Computed values

An ordered alloy with Ge substituting for 1 of 32 Si atoms in Si (space group Fd3̄m) (charge-neutral Si₃₁Ge cell with I4̄3m symmetry, sheared on the (111) plane in the [112̄] direction, remaining stresses relaxed to zero) was studied in r²SCAN, where its distance between the Si-Ge neighbours that the load stretches most (at 0% shear strain) equals 2.393 Å, its distance between the Si-Ge neighbours that the load stretches most (at 1.4% shear strain) equals 2.397 Å, its distance between the Si-Ge neighbours that the load stretches most (at 3.5% shear strain) equals 2.402 Å, its distance between the Si-Ge neighbours that the load stretches most (at 7% shear strain) equals 2.410 Å, its distance between the Si-Ge neighbours that the load stretches most (at 10.5% shear strain) equals 2.418 Å and its distance between the Si-Ge neighbours that the load stretches most (at 14% shear strain) equals 2.426 Å.